According to vdW-DF2, rutile O2V [P4_2/mnm, No. 136] has an average DOS within approximately ±0.2 eV of the Fermi level of 0.469 states/eV per atom, a spin polarization around the Fermi energy of 97.85 % and a max. atomic spin moment m_s of 1.016 Bohr magnetons.

At the PET-OMat-S (machine-learned potential) level, orthorhombic Fe3Ni5Pt4 [Amm2, No. 38] shows a lowest zone-center optical phonon frequency (negative if imaginary) of 70.00 cm⁻¹.

At the SevenNet-0 (machine-learned potential) level, monoclinic Ag3Au2Cu3Sn4 [P2/m, No. 10] shows an arithmetic mean of the Voigt and Reuss shear moduli of 8.38 GPa, a Hill Young's modulus E_H of 24.04 GPa, a VRH Poisson's ratio of 0.435, a longitudinal wave velocity of the polycrystalline aggregate of 2.700 km s⁻¹, an aggregate shear-wave velocity V_S of 0.918 km s⁻¹ and an elastic-constant Debye temperature T_D of 116.0 K.

According to r²SCAN, tetragonal Hf2NbO8Zr [P-4m2, No. 115] (+0.75% uniaxial strain along [110]) has a volume per atom of 11.0 Å³/atom.

According to DFT-LDA, tetragonal Bi4CdInSr2 [I-4m2, No. 119] has an average DOS within approximately ±0.2 eV of the Fermi level of 0.302 states/eV per atom.

According to GGA-PBE, Ge2Sb2Te5 [Cm] (+3% uniaxial strain along [001]) has a longest Ge–neighbour distance in the first coordination sphere of 3.470 Å and a ⟨ε_⊥⟩ of -0.492 %.

According to PET-OMat-S (machine-learned potential), Ti2Fe3Ga [P63/mmc] has a lowest zone-center optical phonon frequency (negative if imaginary) of 87.49 cm⁻¹.

At the GGA-PBEsol level, cubic AgCu2In [F-43m, No. 216] shows a formation energy from the elements of 0.07 eV atom⁻¹.